Calculated properties

Formula	Case	Functional	Remark	⁶⁷Zn quadrupolar coupling constant C_Q [MHz]
InGaZnO4 quenched into the amorphous state at 3 K ps⁻¹	Zn atom (bonded to 4 O; 2.78 Å from the defect) at an O vacancy holding one H (charge -1; as H on metal; the missing O was bonded to 1 Ga and 3 Zn; nearest metals Zn at 2.0 Å, Ga at 2.0 Å, In at 2.1 Å, Zn at 2.8 Å and Ga at 2.9 Å)	LAK on r2SCAN geometries	such values missed their lab check; a learned potential made the glass; metals trap two of the electrons, and in HSE06 such forms are almost never as stable as charge +1	-29.8